Simulation summary

formula  symmetry  case  theory  result
VO(OH)2  C2/c  bands: r2scan  r²SCAN  energy width of the frontier d-orbital band 2.18 eV; maximum hopping amplitude t_max of the frontier d bands 0.240 eV; effective lattice dimensionality set by the strong intersite hopping amplitudes 2; spread in frontier d-orbital energies εd 1.13 eV
monoclinic Be4N5Re  Cc, #9  -  HSE  calculated minimum direct band gap 2.52 eV
monoclinic Al3Bi4I13  Cm, #8  -  HSE  calculated band-gap energy 1.84 eV
hexagonal GaSn3Ti3Zr2  P63/mcm, #193  -  r²SCAN  volumetric mass density 7.10 g/cm^3; formation energy with respect to competing phases 64 meV/atom; E_coh 4.75 eV/atom; electronic density of states at the Fermi level N(EF) 0.72 per eV per atom